DD-RSH-CAM predicts that HfSHBr (R3m) has a calculated VBM–CBM gap of 3.35 eV.
optB88-vdW predicts that the Sc_{Al}× defect (site 2 of 2) in Al2In2ScN5 (Cm) (30-atom cell, from the pure elements) (remark: doubtful: it includes the strain energy of another functional's geometry) has an E_form of -1.65 eV.
Measurements on TiO2 (TiO2(B)) find a band gap of 3.0 eV (n-type). DSH predicts that the Ge_{O} defect (3-fold site) in baddeleyite-type TiO2 (P21/c) (12.5% Ge) has a calculated largest spacing between adjacent energy levels near the Fermi level of 1.812 eV and a calculated E_LUMO − E_HOMO of 1.060 eV.
r²SCAN predicts that In substituting for Ga (site 2 of 2) in CaGa4O7 (C2/c) (1 in 8) has a calculated largest spacing between adjacent energy levels near the Fermi level of 3.020 eV and a calculated E_LUMO − E_HOMO of 3.020 eV.
DFT-LDA predicts that RuSr2H6 (Fm-3m) has an arithmetic mean of the Voigt and Reuss shear moduli of 35.01 GPa, a VRH Young's modulus of 87.21 GPa, an elastic stiffness c11 of 113.1 GPa, an elastic stiffness c12 of 29.10 GPa, an elastic stiffness c44 of 30.99 GPa and an isotropic Poisson ratio (VRH) of 0.245.
r2SCAN+D3(BJ) predicts that the V_{As}× defect (site 2 of 3) in NbTa5As3P3 (P3m1) (36-atom cell, from the pure elements) has an E_form of 4.21 eV.
GGA-PBEsol gives a (010)-oriented surface of Rh2O3(II)-type Ga2O3 (7.5 Å film) an E_vac − E_VBM of 6.64 eV.
PBEsol+U predicts that the Ga_{Co} defect in CoB2O4 (C2/c) (25% Ga) (remark: not the ground state) has a calculated E_LUMO − E_HOMO of 1.395 eV.